crystal & space group & case & method & remark & result \\
\hline
alpha-quartz SiO2 & - & nearest-neighbor C_O–C_Si pair, charge 0, C1 symmetry, local vibrational mode: the highest of 3, shared by the defect's C and C & RPBE at r2SCAN's lattice & its lab check passed, but had no case like this & vibrational frequency in the harmonic approximation 1568 cm-1 \\
H-terminated Si(110) (apart from the reaction site) & - & band of the bend of SiH bonded to Si (mixed with the bend of SiH bonded to three Si; one mode per cell) at the reacting site after the step SiH2CH3* → SiH* + CH4(g) (at two bonded surface atoms (Si-SiH2CH3 and Si-H)), in-plane cell area of 1.3 nm² & rev-vdW-DF2 & the product may have lower forms & vibrational frequency in the harmonic approximation 601 cm-1 \\
beta-Si3N4 & #176 & nearest-neighbor C_Si–O_N pair, charge -1, C1 symmetry, local vibrational mode: the highest of 2, mainly a stretch of N-C, in a phonon gap & r2SCAN & its lab check passed, but had no case like this & vibrational frequency in the harmonic approximation 821 cm-1; vibrational frequency in the harmonic approximation with the defect's C labelled as ¹³C rather than ¹²C 817 cm-1; harmonic frequency ω with nitrogen-15 substituted for one nitrogen-14 atom at a distance of 1.54 Å from the defect's carbon 811 cm-1 \\